Simulation summary

B2 MnPd, +1.2% biaxial strain in the (001) plane
functional: HSE
remark: not the ground state
computed bandgap: 0.00 eV
measured: unstrained MnPd (P4/mmm): band gap 0 eV (metallic, no gap)

Cs2PoBr5Cl [No. 107]
functional: GGA-PBEsol
mean atomic volume: 36.0 Å^3/atom